Calculations on a surface Hf atom (bonded to 6 O, and to Cl of the adsorbate; 1.8 Å below the adsorbate-free surface's top heavy atom; one of 2 alike) beside intact adsorbed InCl3 on OH-terminated m-HfO$_{2}$(-111) (terminal OH: 2.3 nm⁻², bridging OH: 2.3 nm⁻²) (adsorbed at an areal density of 0.76/nm²) with r²SCAN+rVV10 yield a shortest Hf–O bond length of 2.05 Å, a longest Hf–O bond length of 2.28 Å and a distance from surface Hf to the bonded Cl atom of the adsorbate of 2.71 Å.
With rev-vdW-DF2, we obtain for the band of the Si-O stretch of OH bonded to Si (mixed with the motion of the slab's own bonds; the lower in wavenumber of 2 such; one mode per cell) at the reacting site before the step Al-O-H* + Hf(NMe2)4 → Al-O-Hf(NMe2)3* + HNMe2 (earlier: AlMe3 monomer binds at O-H and loses Me as CH4, then H2O replaces the grafted group's Me with OH, releasing CH4 (twice)) on α-cristobalite SiO$_{2}$(101) with a single-silanol density of 4.9 nm⁻² (in-plane cell area of 1.6 nm²) an average bond length for the stretching mode of 1.650 Å.
With PBEsol on rescaled r²SCAN geometries, we obtain for a free-standing 1.07 nm thick (100) film of Cu [Fm-3m] (6 atomic layers, with 7.8 N atoms/nm² adsorbed in an ordered layer on the top face) a Fermi-level DOS normalized per conductor atom of 0.269 states/(eV atom).
With rev-vdW-DF2, we obtain for the reaction CH2C(CH2)N* → CH2C(CH)N* + H* on Al/Cu-terminated η2-CuAl(001) (axes b < c < a) (remark: not checked against measurements; the surface itself rearranges) a surface reaction energy ΔE, each adsorbate in its own cell of 1.16 eV.
With HSE06 at r²SCAN's lattice, we obtain for Ge on Al's site next to interstitial H in wurtzite AlN [P63mc] (charge 0, Cs symmetry, local vibrational mode: the 3rd highest of 3) a ν$_{harm}$ of 1369 cm⁻¹.
With optB88-vdW//rev-vdW-DF2, we obtain for the reaction Ru(C6H6)(chd)* + O* → Ru(C6H6)* + cyclo[CH(O)CH2CH2CHCHCH]* on Ru(10-11) (chd: 1,3-cyclohexadiene) (remark: the same calculation in rev-vdW-DF2 missed its lab check; the path may rise further; only an estimate, as no saddle converged) an activation energy relative to the separately adsorbed reactants of 1.50 eV.
Calculations on the gas-phase dissociative ionization e⁻ + Hf(MeCp)Me → Hf(MeCp)⁺ + CH3 + 2 e⁻ with CCSD(T)//ωB97X-D3(BJ) (remark: not checked against measurements; a ground state's spin is unsure) yield a 0 K thermochemical limit for the reaction of 9.00 eV.
Calculations on the band of the skeletal bend at C bonded to three C and Hf (mixed with the skeletal bend at CH bonded to two C and Hf; the higher in wavenumber of 2 such; 2 modes per cell) at the reacting site after the step Si-H* + Hf(MeCp)2Me(OMe) → Si-Hf(MeCp)2(OMe)* + CH4 on hydrogen-terminated silicon (100)-(2×1) with one hydrogen atom at each end of every dimer (in-plane cell area of 1.2 nm²) with PBEsol (remark: not checked against measurements; the product may have lower forms) yield an IR band intensity per simulation cell (electric field along the surface normal) of 0.0 km/mol.
With rev-vdW-DF2, we obtain for SiClOCH$_{3}$(ads) → SiOCH$_{3}$(ads) + Cl(ads) on clean Si-terminated ZrSi$_{2}$(021), axes c < a < b (remark: this method missed its lab check) an activation energy from the adsorbed reactant of 0.43 eV.
With DD-PBE0 on HSE06 geometries, we obtain for a F substitutional on O adjacent to a Hf substitutional on Al ($\mathrm{F_{O}}$–$\mathrm{Hf_{Al}}$) in θ-Al$_{2}$O$_{3}$ [C2/m, No. 12] (charge -1, spin 1/2, on the O site with 3 Al at a mean 1.83 Å and the Al site with 6 O at a mean 1.93 Å, about C1 symmetry, nucleus: Al with 5 O at 1.85 to 2.03 Å, 2.86 Å from the atom with the most spin) (remark: the isotropic part lacks core polarization) a ²⁷Al Fermi contact coupling A$_{iso}$ of 257 MHz and a ²⁷Al anisotropic hyperfine constant b (A∥ = a + 2b) of 14.5 MHz.
Calculations on a vanadium substitutional on Hf in tetragonal HfO$_{4}$Si [I4$_{1}$/amd, No. 141] (charge -2, spin 3/2, about C2v symmetry, nucleus: Hf with 8 O at 2.06 to 2.31 Å, 3.44 Å from the atom with the most spin, mean of 2 alike) with DD-PBE0 on HSE06 geometries (remark: hardly checked against measurements for such a metal; the isotropic part lacks core polarization) yield an isotropic component of the ¹⁷⁷Hf hyperfine tensor of 1.92 MHz and a ¹⁷⁷Hf anisotropic hyperfine parameter b (A∥ = a + 2b) of 0.10 MHz.
With PBEsol ΔSCF on r²SCAN+rVV10 geometries, we obtain for a surface Ge atom (bonded to Cl and 2 Ge, and to O of the adsorbate; 1.7 Å below the adsorbate-free surface's top heavy atom) beside reacted RuO4 (inserted into a surface bond) on Cl–Ge(100)(2×1) with one Ge–Cl bond per dimer atom (adsorbed at an areal density of 0.78/nm²) (remark: its lab check passed, but had no case like this; a 3p hole stands in for the 3d one; other products may be lower) an E$_{B}$(Ge 3d5/2) (adsorbate-free surface E$_{vac}$ = 0, calibrated to one experimental line) of 36.24 eV and a Ge 3d5/2 relative binding energy (substrate line set to zero) of 1.04 eV.
Calculations on a Cl atom (in Cl3H5HfN3Ti; bonded to Ti; one of 2 alike) of the adsorbed product of the step Hf-N-H* + TiCl4 → Hf-N-TiCl3* + HCl (earlier: HfCl4 binds at N-H and loses Cl as HCl, then NH3 replaces the grafted group's Cl with NH2, releasing HCl (three times)) on Si$_{3}$N$_{4}$(0001) (β phase, NH$_{2}$: 6.0 nm⁻², NH: 6.0 nm⁻²) (adsorbed at an areal density of 0.67/nm²) with r²SCAN ΔSCF on r²SCAN+rVV10 geometries (remark: its lab check passed, but had no case like this; the product may have lower forms) yield an E$_{B}$(Cl 2p3/2) (adsorbate-free surface E$_{vac}$ = 0, calibrated to one experimental line) of 201.73 eV.
With LDA, we obtain for layered hexagonal (held flat) ZnS with Mg on 50% of the cation sites (stress-free, one quasi-random Zn24Mg24S48 cell) (remark: not checked against measurements) an a-axis lattice parameter of 4.079 Å and a lattice constant c of 5.365 Å.
Calculations on a Mg substitutional on Ga adjacent to a Mg substitutional on Ga ($\mathrm{Mg_{Ga}}$–$\mathrm{Mg_{Ga}}$) in monoclinic Ga$_{2}$O$_{3}$ (charge +1, spin 3/2, on the Ga site with 6 O at a mean 2.00 Å and the Ga site with 6 O at a mean 2.00 Å, about C1 symmetry, nucleus: Ga with 4 O at 1.80 to 1.91 Å, 1.91 Å from the atom with the most spin) with DD-PBE0 on HSE06 geometries (remark: the isotropic part lacks core polarization) yield a gallium-69 contact hyperfine constant of -26.5 MHz and an axial hyperfine coupling constant b of ⁶⁹Ga (with A∥ = a + 2b) of 0.74 MHz.
With RPBE//rev-vdW-DF2, we obtain for CH$_{3}$CH$_{2}$O adsorbed on the (111) face of iridium after preadsorption of 1.9 C5H4CH3 groups per nm² (in-plane cell area 1.61 nm²) (remark: the same calculation in rev-vdW-DF2 missed its lab check on clean surfaces; the clean surface's cell may differ in width) a shift in adsorption energy vs. the clean surface (positive if weaker) of 0.09 eV.